Calculated properties

crystal	system	theory	remark	share of the carriers on layer 1 from the bottom with 0.3×10¹³ holes per cm²	share of the carriers on layer 2 from the bottom with 0.3×10¹³ holes per cm²	share of the carriers on layer 3 from the bottom with 0.3×10¹³ holes per cm²	share of the carriers on layer 1 from the bottom with 0.3×10¹³ electrons per cm²	share of the carriers on layer 2 from the bottom with 0.3×10¹³ electrons per cm²	share of the carriers on layer 3 from the bottom with 0.3×10¹³ electrons per cm²
3-layer stack of H-MoTe2 in AbA BcB CaC stacking	registry given bottom first, anions in caps, symmetric dual-gate FET doping, electronic T = 300 K, frozen ions	DFT (LDA)	not checked against measurements	0.08	0.47	0.45	0.41	0.43	0.15